1. (101) surface of α-cristobalite SiO2 with a single-silanol density of 4.9 nm⁻², etch step (*O)3SiF + COF2(g) → (*O)2SiF2 + *OCOF (COF2 breaking the Si-O back bond), 1.63 nm² cell: RPBE//r2SCAN+rVV10 (remark: not checked against measurements) adsorption energy before reaction (negative if bound) -0.03 eV, reaction energy (from the separated reactants to the product) 0.93 eV, reaction energy (from the separated reactants to the product, at the best site found) 0.77 eV
2. Si(100)-(2×1), with one H on each dimer atom, etch step (*Si)2(*SiH)SiF + HCl(g) → (*Si)2SiClF + *SiH2 (HCl breaking the Si-Si dimer bond), 1.18 nm² cell: r2SCAN+rVV10 (remark: not checked against measurements) adsorption energy before reaction (negative if bound) -0.23 eV, reaction energy (from the separated reactants to the product) -1.12 eV
3. β-Si3N4(0001) with 6.0 NH2 and 6.0 NH per nm², etch step (*N)2Si(OH)2 + H2O(g) → (*N)Si(OH)3 + *NH (H2O breaking the Si-N back bond; once the site has reacted with 1 H2O; the site also has a dative bond to *NH2), 1.50 nm² cell: rev-vdW-DF2//r2SCAN+rVV10 (remark: not checked against measurements) adsorption energy before reaction (negative if bound) -0.55 eV
4. 4H-SiC(0001) covered with H, reaction SiH2Cl2(g) + H* → SiH2Cl* + HCl(g) (exchange with a surface group; the two bonds swap partners) at a surface Si atom, 0.98 nm² cell: ωB97M-V//r2SCAN+rVV10 (remark: not checked against measurements) adsorption energy before reaction (negative if bound) -0.26 eV, reaction energy (from the separated reactants to the separated products) 1.09 eV, reaction energy (from the separated reactants to the adsorbed products, before desorption) 0.88 eV, desorption energy of the gaseous product 0.21 eV
5. (110)-oriented copper with a clean surface, etch step HF(g) → F (on 2 Cu) + H (on 3 Cu) (HF breaking its H-F bond), 1.08 nm² cell: RPBE//r2SCAN+rVV10 (remark: not checked against measurements) adsorption energy before reaction (negative if bound) 0.01 eV, reaction energy (from the separated reactants to the product) -0.23 eV
6. otherwise H-covered Si(001)-2×1, reaction GeCl4(g) → GeCl3* + Cl* (dissociative adsorption) at the two atoms of one dimer (bare Ge and bare Ge), 2.36 nm² cell: rev-vdW-DF2//r2SCAN+rVV10 (remark: not checked against measurements) adsorption energy before reaction (negative if bound) -0.43 eV, reaction energy (from the separated reactants to the product) -2.36 eV
7. Cl/Ge(110), reaction SiH2(g) + Cl* → SiH2Cl* (insertion in a surface bond) at a surface Ge atom, 1.36 nm² cell: rev-vdW-DF2//r2SCAN+rVV10 (remark: not checked against measurements; a structure isn't fully relaxed; includes the strain of a crowded layer) adsorption energy before reaction (negative if bound) -0.61 eV, reaction energy (from the separated reactants to the product) -3.32 eV
8. fluorinated monoclinic HfO2(-111) surface at a F coverage of 18.3 nm⁻², ligand transfer F* + SiCl4 → Cl* + SiFCl3, which hands Cl to a top Hf atom (originally bonded to 5 F and 3 O), 1.31 nm² cell: r2SCAN+rVV10 (remark: not checked against measurements; the starting site has a lower form; the surface is metastable, as it has a lower form) adsorption energy before reaction (negative if bound) -0.46 eV, reaction energy (from the separated reactants to the adsorbed products, before desorption) -0.16 eV, reaction energy (from the separated reactants to the separated products, in the surface's lowest form found) -0.12 eV
9. clean AlN(10-10), etch step *NH + HF(g) → F (on 1 Al) + *NH-H (HF splitting its H-F bond; once the site has reacted with 1 HF), 0.93 nm² cell: RPBE//r2SCAN+rVV10 (remark: not checked against measurements) adsorption energy before reaction (negative if bound) -0.93 eV, reaction energy (from the separated reactants to the product) -2.14 eV